Simulation summary

r2SCAN + spin-orbit coupling gives hole-type charge carriers in zinc blende HgTe (remark: The undoped crystal's own electrons and holes change the coefficient by 10 μV/K or more up to 10¹⁹ per cm³ at 300 K, up to 10¹⁹ at 600 K and up to 10²⁰ at 900 K, and the second set's often at heavier doping and lower temperature too. Those values, of which some even have their sign reversed, hang on the gap, and on giving electrons and holes the same relaxation time. r2SCAN can close a real gap. HSE06 gives these bands no gap) a (PF/τ)_max (600 K, abs(S) ≥ 100 μV/K) of 12 ×10¹⁰ W/(m K² s) and a (PF/τ)_max (900 K, abs(S) ≥ 100 μV/K) of 25 ×10¹⁰ W/(m K² s).

r2SCAN + spin-orbit coupling predicts that electrons as charge carriers in spinel-type HgAl2Se4 has a (PF/τ)_max (300 K, abs(S) ≥ 100 μV/K) of 1.0 ×10¹⁰ W/(m K² s), a (PF/τ)_max (600 K, abs(S) ≥ 100 μV/K) of 2.8 ×10¹⁰ W/(m K² s) and a (PF/τ)_max (900 K, abs(S) ≥ 100 μV/K) of 6.9 ×10¹⁰ W/(m K² s).